Computed values

r2SCAN gives GaS (gallium sulfide) (Pnnm) (under uniaxial strain of +2% in the [100] direction, other dimensions fixed) an elastic strain energy of 1.073 meV/atom and a uniaxial tensile stress (negative in compression) of 0.753 GPa.
MACE-MPA-0 (machine-learned potential) predicts that InGa6P7 (indium gallium phosphide) (Imm2) (ε_biax = +1.6% in the (001) plane) has an elastic strain energy of 4.005 meV/atom and an avg. in-plane stress (+ = tension) of 1.814 GPa.
SevenNet-l3i5 (machine-learned potential) predicts that NiAlGe (nickel aluminum germanide) (F-43m) (under uniaxial strain of +2.4% in the [110] direction, other dimensions fixed) has an elastic strain energy of 4.225 meV/atom and a uniaxial tensile stress (negative in compression) of 3.717 GPa.
LDA predicts that InGa4As2Sb3 (Imm2) (biaxially strained by +2% in the (001) plane, cell otherwise fixed) has an elastic strain energy of 8.433 meV/atom and an avg. in-plane stress (+ = tension) of 2.425 GPa.